DFT results

| Crystal | Case | Method | Average length of the stretching bonds [Å] | Longitudinal interatomic force constant (Cartesian IFC) of the bond [eV/Å²] | Weight of the assigned motion in the band [%] |
|---|---|---|---|---|---|
| α-cristobalite SiO2(101) with 4.9 single silanols per nm² | band of the Si-O stretch of OH bonded to Hf and Si (mixed with the torsion of OH bonded to Si; 2 modes per cell) at the reacting site before the step Hf-O-H* + ZrCl4 → Hf-O-ZrCl3* + HCl (earlier: HfCl4 binds at O-H and loses Cl as HCl, then H2O replaces the grafted group's Cl with OH, releasing HCl (three times)), 1.6 nm² cell | r2SCAN+rVV10 | 1.668 | 19.9 | 47 |